Within LAK with a full core hole on r2SCAN geometries, an O atom (neighbours Zn at 1.96 Å (which has 4 O), Zn at 2.01 Å (4 O), In at 2.12 Å (5 O), Zn at 2.28 Å (4 O)) in amorphous In-Zn oxide (In:Zn = 1:2) (defect-free, quenched sample 6, 1 eV broadening, energy scale calibrated to ZnO's measured peak) (remark: such values missed their lab check; a learned potential made the glass) is found to have an E_onset (O K-edge, σ = 0.25 Mb) of 531.88 eV, an O K-edge XAS centroid (528–548 eV) of 538.08 eV, an oxygen K-edge absorption peak energy (1st of 2 peaks) of 534.3 eV and an E_peak (O K-edge XAS, 2nd of 2 peaks) of 536.1 eV.
An O atom (neighbours Ga at 1.82 Å (which has 4 O), Zn at 1.90 Å (4 O), Zn at 1.94 Å (4 O)) in InGaZnO4 (amorphous, quench rate = 3 K/ps) (quenched, defect-free, sample ID 7, 1 eV broadening applied, energy calibrant: measured ZnO peak) was studied in r2SCAN with half a core hole (remark: such values missed their lab check; a learned potential made the glass), where its E_onset (O K-edge, σ = 0.25 Mb) equals 532.53 eV, its O K-edge XAS centroid (528–548 eV) equals 539.22 eV, its oxygen K-edge absorption peak energy (1st of 3 peaks) equals 534.3 eV, its E_peak (O K-edge XAS, 2nd of 3 peaks) equals 537.0 eV and its energy position of peak 3 of 3 in the O K-edge absorption spectrum equals 542.3 eV.
Within LAK with a full core hole on r2SCAN geometries, an O atom (neighbours Ga at 1.83 Å (which has 4 O), Ga at 1.85 Å (4 O), In at 2.19 Å (6 O)) in amorphous In-Ga-Zn-O (In:Ga:Zn = 2:3:1) (quenched, defect-free, sample ID 1, 1 eV broadening applied, energy calibrant: measured ZnO peak) (remark: such values missed their lab check; a learned potential made the glass) is found to have an E_onset (O K-edge, σ = 0.25 Mb) of 532.58 eV, an O K-edge XAS centroid (528–548 eV) of 538.52 eV and an E_peak of the O K-edge absorption (single peak) of 535.8 eV.